First-principles data

Formula, Symmetry, Case, Theory, Remark, Result
columbite-type MgNb2O6, -, Mg interstitial, HSE, -, E(2+/+) - E_VBM 4.04 eV; E_CBM - E(2+/+) 1.27 eV
BeSiAsP, Cc, Si vacancy, r2SCAN with HSE06 band edges, further charges may be stable, "zero-phonon line energy E_ZPL for capture of an electron by the defect with charge +1 1.04 eV; relaxation energy E_rel (electron capture, initial charge +1) 0.35 eV; mean phonon energy Eph for capture of an electron by the +1 charge state 32 meV; lower bound on the HR factor for electron capture at charge +1 11.2; classical electron capture barrier ΔEb (initial charge +1) 0.34 eV; PL band maximum ħω_max for radiative capture of a CBM electron in charge state +1 0.69 eV"
β-NaBH4, P4_2/nmc, Si-for-B substitution, HSE, further charges may be stable, E(+/−) - E_VBM 5.19 eV; E_CBM - E(+/−) 2.43 eV
La5Ru2Sn, I4/mcm, "(110) surface, ending in Ru over La4Ru2", r²SCAN, -, WF 3.14 eV
double perovskite Ba2YSbO6, -, "interstitial H atom, at the chemical potential limit most favorable to the defect", r2SCAN with HSE06 band edges, -, E_form (EF at midgap) 1.57 eV
B8 BaO, -, "Sr-for-Ba substitution, at the chemical potential limit most favorable to the defect", r2SCAN with HSE06 band edges, -, E_form (EF at midgap) 0.16 eV
GdAl0.125V0.875O3, Pnma, randomly mixed alloy, r2SCAN+U, -, cell volume per atom 11.4 Å³/atom
In1 Li1 Mg2 Se4, Pmn2_1, Mg antisite on the In site, r2SCAN+rVV10 with HSE06 band edges, further charges may be stable, "zero-phonon line energy E_ZPL for capture of an electron by the defect with charge 0 2.28 eV; relaxation energy E_rel (electron capture, initial charge 0) 0.71 eV; mean phonon energy Eph for capture of an electron by the 0 charge state 28 meV; lower bound on the HR factor for electron capture at charge 0 25.3; classical electron capture barrier ΔEb (initial charge 0) 0.87 eV; PL band maximum ħω_max for radiative capture of a CBM electron in charge state 0 1.57 eV"
Ir1 Zr1, Cmcm, "(010)-oriented surface, Zr-terminated, with Ir beneath", r²SCAN, -, vertical relaxation of surface zirconium (negative towards the centre of the slab) -0.16 Å
garnet Y3Al5O12, -, "migration of the C interstitial, q=-2", RPA+ on HSE06's orbitals, this method missed its lab check, ΔEm for three-dimensional migration 1.42 eV
As1 Se3 Sn1, P6_3mc, -, r2SCAN+rVV10, -, ΔHf -0.23 eV/atom
Mg3ZnO4, Pm-3m, "Li on Zn's site, in the growth that favours it most", r2SCAN with HSE06 band edges, further charges may be stable, E_form (EF at midgap) -0.88 eV